Computed values

We ran CCSD(T)//PBE0-D3(BJ) on the gas-phase reaction ScH3 + H2O → ScH2(OH) + H2 (remark: not checked against measurements; the reactants first form a complex; the barrier from the reactants' complex may be much higher) and found that its apparent enthalpy barrier of the single step at 298 K, relative to infinitely separated reactants is -109.9 kJ mol⁻¹.
We ran PBE0-D3(BJ) on the gas-phase reaction Lu(OEt)3 → Lu(OH)(OEt)2 + C2H4 (remark: not checked against measurements) and found that its single-step enthalpy barrier at 298 K is 271.8 kJ mol⁻¹ and its entropy of activation at 298 K and 1 bar (one step) is 1 J/(mol K).
When the gas-phase reaction Zn(NiPr2)2 → Zn(NHiPr)(NiPr2) + propene is calculated with PBE0-D3(BJ) (remark: not checked against measurements), the single-step enthalpy barrier at 298 K is 249.9 kJ mol⁻¹ and the entropy of activation at 298 K and 1 bar (one step) is 5 J/(mol K).
When the gas-phase reaction WF6 + Si(CH3)(OSiH3)3 → W(CH3)F5 + SiF(OSiH3)3 (second reactant: a molecular model of a methyl; surface modeled: a low-k organosilicate) is calculated with ωB97M-V//ωB97X-D3(BJ) (remark: not checked against measurements), the 298 K activation enthalpy for the singlet channel measured from the separated-reactant asymptote is 211.0 kJ mol⁻¹.
We ran CCSD(T)//PBE0-D3(BJ) on the gas-phase reaction SnBr4 + HF → SnFBr3 + HBr (remark: not checked against measurements; the barrier from the reactants' complex may be much higher) and found that its apparent enthalpy barrier of the single step at 298 K, relative to infinitely separated reactants is 83.9 kJ mol⁻¹.
We ran PW6B95-D3(BJ)//ωB97X-D3(BJ) on the gas-phase reaction RuO4 + HOSiH2OSiH2OH → RuO3(OSiH2OSiH2OH)(OH) (path: proton relay through the neighboring OH; second reactant: a molecular model of a pair of neighbouring silanols; surface modeled: silica) (remark: not checked against measurements; the direct proton transfer may be lower) and found that its 298 K activation enthalpy for the singlet channel measured from the separated-reactant asymptote is 125.2 kJ mol⁻¹.
When the gas-phase reaction Ru(EtCp)Et(CO)2 + NH3 → Ru(EtCp)(NH2)(CO)2 + C2H6 is calculated with ωB97M-V//PBE0-D3(BJ) (remark: not checked against measurements; the barrier from the reactants' complex may be much higher), the apparent enthalpy barrier of the single step at 298 K, relative to infinitely separated reactants is 249.3 kJ mol⁻¹, the apparent Gibbs free energy barrier of the single step at 298 K and 1 bar, relative to infinitely separated reactants is 291 kJ mol⁻¹, the apparent Gibbs free energy barrier of the single step at 500 K and 1 bar, relative to infinitely separated reactants is 321 kJ mol⁻¹ and the apparent Gibbs free energy barrier of the single step at 700 K and 1 bar, relative to infinitely separated reactants is 349 kJ mol⁻¹.
We ran r2SCAN-D4//ωB97X-D3(BJ) on the gas-phase formation of SnCl3I and SiH2ClI from SnCl4 and SiH2I2 via ligand exchange (remark: not checked against measurements) and found that its 298 K activation enthalpy for the singlet channel measured from the separated-reactant asymptote is 89.8 kJ mol⁻¹.